Computed values

Within HSE06 + one-dimensional multiphonon theory, P on the O site (P(O)) in zinc(II) oxide (ZnO) (net magnetization 1 μB (q = +4), 0 μB (q = +3)) (remark: it has rearranged away from the named sites; one charge is never the lowest (negative U); the same atoms are lower as another defect; an unsure charge correction; one vibration describes it poorly; from an extrapolated curve; near or past the s-wave limit, so it only shows fast capture; depends on where the coupling is taken; such values missed their lab check badly, and real capture can be far faster) is found to have an electron-capture cross section of the +4 charge state at 450 K, direct multiphonon process of 7.3e-14 cm².